DFT results

[MN15] CuAg3Zn2Zr2Se8 (C2) (remark: doubtful: it includes the strain energy of another functional's geometry): energy of mixing from Cu2ZnZrSe4 and Ag2ZnZrSe4 in the Fmm2 structure = 0.162 meV/atom
[MN15] AgCuSe₄ZnZr (C2) (remark: doubtful: it includes the strain energy of another functional's geometry): energy of mixing from Cu2ZnZrSe4 and Ag2ZnZrSe4 in the Fmm2 structure = -0.759 meV/atom